DFT results

| crystal | space group | system | functional | remark | result |
|---|---|---|---|---|---|
| Ag4 Ge2 Sr3 | C2/m | - | r2SCAN | metallic, and in good metals electrons carry most of the heat | B/G ratio 2.34; longitudinal acoustic velocity 3.54 km s⁻¹; sound velocity vT (shear mode) 1.85 km s⁻¹; Debye sound velocity vD 2.07 km s⁻¹; characteristic Debye temperature Θ 207 K; minimal lattice thermal conductivity (k_min) 0.46 W/mK |
| Br2 Ce1 Cl2 | P2/c | - | HSE06 | - | theoretical band gap 2.18 eV |
| Al1 Ba2 F7 | C2/c | - | r2SCAN | - | 5p orbital population per Ba atom (occupied states) 5.9; centroid of the occupied Ba 5p PDOS (E_VBM = 0) -8.45 eV; 3p orbital population per Al atom (occupied states) 0.5; centroid of the occupied Al 3p PDOS (E_VBM = 0) -2.99 eV; 2p orbital population per F atom (occupied states) 5.8; centroid of the occupied F 2p PDOS (E_VBM = 0) -1.49 eV |
| CrRh5As | P4/mmm | - | r2SCAN | - | 4p orbital population per As atom (occupied states) 3.4; As 4p-band center vs. EF (occupied states) -5.13 eV |
| Ca2 In1 Rh2 Sn3 | Cm | - | r2SCAN | - | theoretical band gap 0.00 eV |
| BaAuIn2Sn | Imm2 | - | r2SCAN | - | total DOS at the Fermi energy calculated with SOC 0.40 per eV per atom |
| Co1 P1 Ru1 | F-43m | 99Ru Mössbauer spectrum | r2SCAN | - | chemical isomer shift of Ru relative to ruthenium metal -0.31 mm/s; nuclear quadrupole coupling constant of ruthenium -0.09 mm/s; Vzz at the Ru nucleus -1.13 ×10²¹ V/m²; EFG asymmetry (Ru) 0.03 |
| Ba1 H4 Pd2 | I4_1/a | - | r2SCAN | - | L* (CIELAB colour) 64; CIE a* 12; CIELAB b* (+ yellow, − blue) 7; chroma C* 14 |